Crystal; Space group; System; Method; Remark; Computed band gap [eV]
WNb₃Se₈; Cm; two-dimensional structure, 1 layer; OFR2; -; 0.0
AlGaBAs₃; Imm2; (100) surface, 7.5 Å film; HSE06; -; 0.8
SrSiV₂O₈; P3̄; -; r²SCAN0; -; 5.5
Zn₆Cu₅Pd; Cmmm; -; HISS; -; 0.0
AlAg₂; Cm; -; mBEEF; -; 0.0
MoWS₃Te; Pm; -; HSE06+D3; -; 1.2
CoN; F-43m; -; PBEsol; -; 0.0
Pd2CuAl3; P-3m1; (11-20) surface, 6.4 Å film; LDA; -; 0.0
Cr2Mn; -; (0001) film, about 12 Å thick ({111} on the underlying cubic axes), with W for the outermost Cr; r2SCAN; doubtful; 0.0
CuGe; P6₃/mmc; (112̄0) surface, 11.3 Å film; HSEsol+SOC; -; 0.0
Co₂Zr₃Mg; P4/mmm; (101) surface, 8.8 Å film; PBEsol; -; 0.0
LuRbFr₂F₆; Fm3̄m; (110) surface, 10.2 Å film; r²SCAN+D3(BJ)-ATM; -; 5.1